Task: estimate the r2SCAN+rVV10 result for WCl5 adsorbed on amorphous Al2O3 with 7.2 OH per nm² (coverage 0.90 per nm², intact) (remark: not checked against measurements; one small patch, and a learned potential made the glass; the surface is metastable, as it has a lower form).
Answer: binding energy to the surface (negative if bound) -2.13 eV

Q: What does optB88-vdW//rev-vdW-DF2 give for SiHCl3 adsorbed on Ni/Si-terminated NiSi(111) (remark: the same calculation in rev-vdW-DF2 missed its lab check)?
A: The ΔE_ads (negative for stable adsorption) is -0.50 eV and the ΔE_f (vs. HCl(g), SiH4(g), H2(g)) is -2.99 eV.